{"compound": "KSnAs", "space_group": "P63mc", "method": "r2SCAN and r2SCAN+rVV10", "ε(0)": 11.1}